First-principles data

We ran LAK ΔSCF on r2SCAN geometries on an In atom (with a share of the trapped electrons; neighbours O at 2.08, 2.15, 2.16 and 2.20 Å; nearest metal In at 2.96 Å; 2.75 Å from the defect) at an O vacancy (charge 0; the missing O was bonded to 3 In; nearest metals In at 2.1 Å, In at 2.2 Å, In at 2.8 Å, In at 3.6 Å and In at 3.6 Å) in amorphous indium gallium zinc oxide with an atomic ratio of In:Ga:Zn = 10:1:1 (remark: not checked against measurements; a learned potential made the glass; it may ionize in a larger cell; includes a lasting rearrangement of the glass) and found that its In 3d XPS binding energy shift vs. the mean over In atoms in the defect-free film is -0.40 eV.